Simulation summary

Task: estimate the r2SCAN result for C1b MnCoSb (elements: metals).
Answer: formation energy of the most stable exchange antisite pair 0.76 eV